Simulation summary

We ran r2SCAN on V3Mo2 [R-3m] (+1.5% [11-20] uniaxial strain) and found that its electronic DOS in a window of about ±0.2 eV centered on the Fermi energy is 0.887 states/eV per atom, its total energy per atom referenced to zero strain is 1.691 meV/atom and its stress along the uniaxial loading direction (positive for tension) is 2.046 GPa.

We ran PET-MAD-S 1.6 (machine-learned potential) on NbV3O10 [P1] (P = 3 GPa) and found that its cell volume per atom is 12.3 A^3/atom.